Computed values

When MoV2CrO6 in R3 is calculated with r2SCAN+U, the root mean square atomic displacement (Cr, ∥ c, 298 K) is 0.057 angstrom, the u_rms of Cr perpendicular to c at 298 K is 0.055 angstrom, the root mean square atomic displacement (V, ∥ c, 298 K) is 0.060 angstrom, the u_rms of V perpendicular to c at 298 K is 0.058 angstrom, the root mean square atomic displacement (Mo, ∥ c, 298 K) is 0.056 angstrom and the u_rms of Mo perpendicular to c at 298 K is 0.054 angstrom.